* gaseous IF2, name: iodine difluoride: binary-encounter-Bethe (BEB) theory on G0W0 levels//ωB97X-D3(BJ) (remark: not checked against measurements) ⟨σ_ion v⟩ for Maxwellian electrons at kT_e = 2 eV 8.2e-17 m³/s, ⟨σ_ion v⟩ for Maxwellian electrons at kT_e = 3 eV 8.4e-16 m³/s, ⟨σ_ion v⟩ for Maxwellian electrons at kT_e = 5 eV 6.6e-15 m³/s, ⟨σ_ion v⟩ for Maxwellian electrons at kT_e = 10 eV 3.9e-14 m³/s
* gaseous Cu(thd), name: (2,2,6,6-tetramethyl-3,5-heptanedionato)copper: binary-encounter-Bethe (BEB) theory on G0W0 levels//ωB97X-D3(BJ) (remark: not checked against measurements) ⟨σ_ion v⟩ for Maxwellian electrons at kT_e = 2 eV 9.2e-16 m³/s, ⟨σ_ion v⟩ for Maxwellian electrons at kT_e = 3 eV 7.1e-15 m³/s, ⟨σ_ion v⟩ for Maxwellian electrons at kT_e = 5 eV 4.6e-14 m³/s, ⟨σ_ion v⟩ for Maxwellian electrons at kT_e = 10 eV 2.4e-13 m³/s
* gaseous AsOF2, name: difluorooxoarsenic: binary-encounter-Bethe (BEB) theory on Hartree-Fock orbitals with an ωB97M-V threshold (remark: not checked against measurements; its ionization threshold is unsure) ⟨σ_ion v⟩ for Maxwellian electrons at kT_e = 2 eV 2.7e-17 m³/s
* gaseous SnHEt2, name: diethylhydridotin: binary-encounter-Bethe (BEB) theory on G0W0 levels//ωB97X-D3(BJ) (remark: not checked against measurements) ⟨σ_ion v⟩ for Maxwellian electrons at kT_e = 2 eV 8.2e-16 m³/s, ⟨σ_ion v⟩ for Maxwellian electrons at kT_e = 3 eV 5.3e-15 m³/s, ⟨σ_ion v⟩ for Maxwellian electrons at kT_e = 5 eV 2.9e-14 m³/s, ⟨σ_ion v⟩ for Maxwellian electrons at kT_e = 10 eV 1.4e-13 m³/s
* gaseous SeH(iPr), name: hydrido(isopropyl)selenium: binary-encounter-Bethe (BEB) theory on G0W0 levels//ωB97X-D3(BJ) (remark: not checked against measurements) ⟨σ_ion v⟩ for Maxwellian electrons at kT_e = 2 eV 5.3e-16 m³/s, ⟨σ_ion v⟩ for Maxwellian electrons at kT_e = 3 eV 3.7e-15 m³/s, ⟨σ_ion v⟩ for Maxwellian electrons at kT_e = 5 eV 2.2e-14 m³/s, ⟨σ_ion v⟩ for Maxwellian electrons at kT_e = 10 eV 1e-13 m³/s
* gaseous HCHO, name: formaldehyde: binary-encounter-Bethe (BEB) theory on G0W0 levels//ωB97X-D3(BJ) (remark: not checked against measurements) ⟨σ_ion v⟩ for Maxwellian electrons at kT_e = 2 eV 4.8e-17 m³/s, ⟨σ_ion v⟩ for Maxwellian electrons at kT_e = 3 eV 4.7e-16 m³/s, ⟨σ_ion v⟩ for Maxwellian electrons at kT_e = 5 eV 3.7e-15 m³/s, ⟨σ_ion v⟩ for Maxwellian electrons at kT_e = 10 eV 2.3e-14 m³/s
* gaseous SiMe2(NEtMe), name: (ethylmethylamido)dimethylsilicon: binary-encounter-Bethe (BEB) theory on G0W0 levels//ωB97X-D3(BJ) (remark: not checked against measurements) ⟨σ_ion v⟩ for Maxwellian electrons at kT_e = 2 eV 1e-15 m³/s, ⟨σ_ion v⟩ for Maxwellian electrons at kT_e = 3 eV 6.1e-15 m³/s, ⟨σ_ion v⟩ for Maxwellian electrons at kT_e = 5 eV 3.3e-14 m³/s, ⟨σ_ion v⟩ for Maxwellian electrons at kT_e = 10 eV 1.6e-13 m³/s
* gaseous BBr3, name: boron tribromide: binary-encounter-Bethe (BEB) theory on G0W0 levels//ωB97X-D3(BJ) (remark: not checked against measurements) ⟨σ_ion v⟩ for Maxwellian electrons at kT_e = 2 eV 3.8e-16 m³/s, ⟨σ_ion v⟩ for Maxwellian electrons at kT_e = 3 eV 3.3e-15 m³/s, ⟨σ_ion v⟩ for Maxwellian electrons at kT_e = 5 eV 2.2e-14 m³/s, ⟨σ_ion v⟩ for Maxwellian electrons at kT_e = 10 eV 1.1e-13 m³/s